HSE06 ΔSCF on r2SCAN+rVV10 geometries gives an N atom (bonded to 2 H and C, and to Ti of the surface) of intact adsorbed BuNH2 on hydroxylated anatase TiO2(001), with 4.7 terminal OH per nm² (coverage 0.78 per nm²) (remark: not checked against measurements; the real surface's full reconstruction is left out; at best metastable, as a reacted form is lower) a core-level N 1s binding-energy shift (relative to N bonded to 2 H and C in gaseous BuNH2) of 0.63 eV.
ωB97M-V/SMD//B3LYP-D4 gives the Si–Si bond of the Si cluster SiH(SiH$_3$)F–SiH$_3$ oxidized by aqueous H$_2$O$_2$ in the presence of F⁻ (3 further explicit waters, etchant at 1 mol/L, its parts already together, multistep oxidation) (remark: this method missed its lab check; no saddle was found, so a constrained structure stands in for it) an electronic energy of the first transition state relative to the separated reactants (Si-O forms and H transfer) of -9.6 kJ/mol.
r2SCAN ΔSCF gives an O atom (neighbours Zn at 2.04 Å (which has 4 O), In at 2.07 Å (5 O), In at 2.16 Å (6 O), In at 2.52 Å (6 O); 2.38 Å from the defect) at an O vacancy (charge +2; the missing O was bonded to 4 In; nearest metals In at 2.4 Å, In at 2.4 Å, In at 2.5 Å, In at 2.6 Å and Zn at 3.7 Å) in amorphous In-Zn oxide (In:Zn = 5:1) (remark: not checked against measurements; a learned potential made the glass; without the cell's charged background, about 0.2 eV higher per unit of positive charge) a core-level O 1s binding-energy shift (relative to its element's mean in the defect-free film) of 0.04 eV.
HISS gives substitutional Ge on the Y site in cubic yttrium sesquioxide (on the Y site with 6 O neighbours at a mean 2.28 Å, net spin 1 μB at charge -2 and 0 μB at charge -3) (remark: such barriers missed their lab check, and real ones can be far lower) a classical capture barrier from the configuration-coordinate curves (electron capture at charge -2) of 0.08 eV and a Marcus capture barrier (electron capture at charge -2) of 0.08 eV.
transition-state theory on RPBE with PBEsol's prefactor gives a single Cu adatom on two layers of pseudomorphic Ti on Ta(110) (remark: not checked against measurements; the added element's arrangement is assumed) a rate per path of hopping in the easiest direction (25 °C) of 1.3e+09 s⁻¹, a rate per path of hopping in the easiest direction (100 °C) of 5.4e+09 s⁻¹ and a rate per path of hopping in the easiest direction (250 °C) of 2.9e+10 s⁻¹.
r2SCAN ΔSCF on r2SCAN+rVV10 geometries predicts that an F atom (in F2N; bonded to N; one of 2 alike) of reacted NF3 (split into F2N (on As) and F (on Ga and In)) on bare In$_{0.5}$Ga$_{0.5}$As (110) substrate (coverage 0.69 per nm²) (remark: not checked against measurements; the alloy is an ordered stand-in; other products may be lower; less sure, as electrons probably drifted into a level that the hole pulls down) has a core-level F 1s binding-energy shift (relative to F bonded to N in gaseous NF3) of -4.34 eV and a final-state (screening) part of the F 1s shift (relative to F bonded to N in gaseous NF3) of -2.74 eV.
rev-vdW-DF2 gives the band of the wag of SiH2 bonded to two Ge (one mode per cell) at the reacting site before the step SiH2* → SiH* + H* (bridging neighbouring atoms of two dimers in one row (Ge and Ge)) on Si(001)-2×1 surface with an Ge top layer, clean apart from the reacting site (2.4 nm² cell) a harmonic wavenumber of 598 cm-1.
r2SCAN gives an O atom (neighbours Ga at 1.95 Å (which has 3 O), Ga at 2.00 Å (5 O), In at 2.10 Å (3 O), In at 2.58 Å (5 O); 2.59 Å from the defect) at an O vacancy holding one H (charge -1; as H on metal; the missing O was bonded to 1 In and 2 Ga; nearest metals In at 1.8 Å, Ga at 2.0 Å, Ga at 2.2 Å, Ga at 3.3 Å and Ga at 3.5 Å) in In-Ga-O in the amorphous phase (In:Ga at. ratio 1:5) (remark: such values missed their lab check; a learned potential made the glass; metals trap two of the electrons, and in HSE06 such forms are almost never as stable as charge +1) a quadrupole coupling C_Q of ¹⁷O of 4.44 MHz and a field-gradient asymmetry η of 0.39.
PBEsol on r2SCAN geometries predicts that interstitial Pd in amorphous Ti$_{38}$B$_{25}$N$_{37}$ (relaxed from the largest voids, mean over sites) (remark: the same calculation in r2SCAN missed its lab check; a learned potential made the glass; other atoms move most in some hops; single hops understate the barrier to diffusion) has a barrier of the easiest single hop of 1.11 eV and a solution energy at the easiest hop's saddle (against bulk Pd) of 1.58 eV.
optB86b-vdW on r2SCAN geometries predicts that substitutional Zr on the Al site in niobium trialuminide in I4/mmm (the lowest of the inequivalent sites) (remark: not checked against measurements) has a solution energy (against bulk Zr and bulk Al) of 0.86 eV.
PBE0-D3(BJ)//ωB97X-D3(BJ) predicts that gaseous Fe(CO)3(py) (name: tricarbonyl(pyridine)iron) (remark: not checked against measurements; a ground state's spin is unsure) has an adiabatic ionization energy of 6.22 eV.
RPBE//rev-vdW-DF2 gives Si$_2$Cl$_6$ on NiSi(111) (Ni/Si termination) precovered by N,N′-diisopropylacetamidinate at 1.3 per nm² (1.54 nm² cell, iPr-amd: N,N'-diisopropylacetamidinate) (remark: the same calculation in rev-vdW-DF2 missed its lab check on clean surfaces; the clean surface's cell may differ in width) a change in adsorption energy from the clean surface (positive if weaker) of -0.11 eV.